Formula & Case & Theory & Remark & Result \\
\hline
NiCl₂(10-14) & ligand transfer Cl* + CF3COOH → CF3COO* + HCl, which hands CF3COO to a top Ni atom (originally bonded to 5 Cl), 1.44 nm² cell & ωB97M-V//r2SCAN+rVV10 & not checked against measurements & E_ads of the reactant prior to reaction (more negative = stronger binding) -0.93 eV; reaction energy at infinite separation of both reactants and products 0.50 eV; reaction energy with products still adsorbed, relative to the separated reactants -0.05 eV; E_des of the gaseous product 0.56 eV; ΔE (separated reactants → separated products, most stable surface structure found) 0.26 eV \\
low-cristobalite SiO₂(101) with 4.9 single silanol groups per square nanometre & reaction O-SiMe3* + SiH2Cl2 → O-SiH2Cl* + SiMe3Cl (inhibitor's displacement; following O-H* + SiMe3(NMe2) → O-SiMe3* + HNMe2; the grafted Si is bonded to one O of the surface), 1.63 nm² cell & ωB97M-V//r2SCAN+rVV10 with a CCSD(T) cluster correction & not checked against measurements & adsorption energy before reaction, E(adsorbed) − E(separated) -0.47 eV \\
unpassivated clean AlN(10-10) surface & reaction Ga(C2H5)3(g) → Ga(C2H5)2* + C2H5* (dissociative adsorption; Ga(C2H5)2 goes to the N atom and C2H5 to the Al atom) at two bonded surface atoms (bare Al and bare N), 1.23 nm² cell & RPBE//r2SCAN+rVV10 & not checked against measurements & adsorption energy before reaction, E(adsorbed) − E(separated) -0.52 eV; reaction energy relative to the separated reactants -1.04 eV \\
adsorbate-free Ge(001)-(2×1) & reaction SiHCl3(g) → SiCl3* + H* (dissociative adsorption) at the two atoms of one dimer (bare Ge and bare Ge), 2.56 nm² cell & r2SCAN+rVV10 & not checked against measurements & adsorption energy before reaction, E(adsorbed) − E(separated) -0.48 eV; reaction energy relative to the separated reactants -1.76 eV \\
Si(110), with one H on each top Si atom & etch step (*Si)(*SiH)2SiH + HCl(g) → (*Si)(*SiH)2SiCl + H2(g) (HCl replacing H), 1.25 nm² cell & HSE06-D3(BJ)//r2SCAN+rVV10 with a ωB97M-V cluster correction & not checked against measurements & E_ads = E(surface + reactant) − E(surface) − E(reactant) -0.12 eV; energy of reaction for infinitely separated reactants and products -0.81 eV; relative energy of the adsorbed product state (separated reactants = 0) -0.11 eV \\
Si₀.₅Ge₀.₅(100)-(2×1), with one H on each dimer atom & etch step (*Ge)(*GeH)(*Si)SiH + H2O2(g) → (*Ge)(*Si)SiH(OH) + *GeH(OH) (H2O2 breaking the Si-Ge dimer bond), at a site where one Si atom starts bonded to H at 1.49, Si at 2.36, Ge at 2.40, Ge at 2.45 Å, 1.22 nm² cell & RPBE//r2SCAN+rVV10 & not checked against measurements; one random arrangement of the alloy & E_ads of the reactant prior to reaction (more negative = stronger binding) 0.10 eV; reaction energy from the separated reactants to the product -3.85 eV \\
bare amorphous Al2O3 & etch step HCl(g) → Cl (on 1 Al) + H (on 1 O) (HCl splitting its H-Cl bond, starting over Al and O), 1.11 nm² cell & RPBE//r2SCAN+rVV10 & not checked against measurements; one patch of a glass that a learned potential made & E_ads = E(surface + reactant) − E(surface) − E(reactant) 0.02 eV; reaction energy from separated reactants to product -1.88 eV \\
4H-SiC (11-20) surface with the remaining sites H-covered & reaction B(CH3)3(g) → B(CH3)2* + CH3* (dissociative adsorption; B(CH3)2 goes to the C atom and CH3 to the Si atom) at two bonded surface atoms (bare Si and bare C), 1.07 nm² cell & rev-vdW-DF2//r2SCAN+rVV10 & not checked against measurements & adsorption energy before reaction, E(adsorbed) − E(separated) -0.44 eV; reaction energy relative to the separated reactants -1.91 eV \\